First-principles data

Crystal & Space group & Method & Result \\
\hline
Rh4CuIn3 & P4/mmm & DFT (r2SCAN) & abs. cross section per particle volume (small sphere in water, 400–700 nm) 18 μm²/μm³; abs. cross section per particle volume (small sphere in water, 700–1350 nm) 5.9 μm²/μm³ \\
Zr3Rh2PdIn2Al & Amm2 & DFT (r2SCAN) & intensity reflection coefficient at 450 nm 52 %; intensity reflection coefficient at 550 nm 56 %; intensity reflection coefficient at 633 nm 55 %; intensity reflection coefficient at 650 nm 56 % \\
Mn2P3 & C2/m & DFT (r2SCAN) & calculated E_gap 0.0 eV \\
LaRh6P4 & P-6m2 & DFT (r2SCAN) & Im ε_inter at ħω = 3 eV 15; Im ε_inter at ħω = 5 eV 11 \\
Fe3Co2Ir3 & Pmmm & DFT (r2SCAN) & partial DOS of Fe 3d states at E_F per eV and Fe atom 0.45; partial DOS of Co 3d states at E_F per eV and Co atom 0.42; partial DOS of Ir 5d states at E_F per eV and Ir atom 0.63 \\
La3PdPt2Pb3 & P-62m & DFT (r2SCAN) & abs. cross section per particle volume (small sphere in water, 400–700 nm) 15 μm²/μm³; abs. cross section per particle volume (small sphere in water, 700–1350 nm) 4.0 μm²/μm³ \\
Ba2SbO2Se2 & I4/mmm & DFT (r2SCAN) & N(E_F) 0.16 per eV per atom \\
Mg14AlSb & Amm2 & DFT (r2SCAN) & mean Bader basin volume V_Bader of Mg 15.5 Å^3; mean Bader basin volume V_Bader of Al 47.6 Å^3; mean Bader basin volume V_Bader of Sb 46.8 Å^3 \\